First-principles data

Q: What does hybrid DFT (HSE06) give for an O vacancy near the interface of the (001) face of monoclinic ZrO2 on amorphous SiO2 (1.9 Å from interface 2 in a-SiO2, coordinated by 2 Si) (remark: one site in one model)?
A: The net spin moment (charge state +1) is 1 μB, the shortest distance across the vacancy, Si-Si (charge state +1) is 2.83 Å and the largest Hirshfeld spin of one atom, on Si (charge state +1) is 0.35 μB.